| Crystal | System | Method | Remark | W 4f7/2 core-level binding energy (CLBE, Fermi-level reference, aligned to one measured peak) [eV] | XPS chemical shift of W 4f7/2 from the substrate component [eV] |
|---|---|---|---|---|---|
| clean W(110) surface | surface W atom (bonded to 10 W, and to Cl of the adsorbate; level with the adsorbate-free surface's top heavy atom; one of 2 alike) beside the adsorbed product of the step HfCl4 → HfCl3* + Cl*, at a coverage of 0.88/nm² | PBEsol ΔSCF on r²SCAN+rVV10 geometries | its lab check passed, but had no case like this; the product may have lower forms | 31.25 | -0.14 |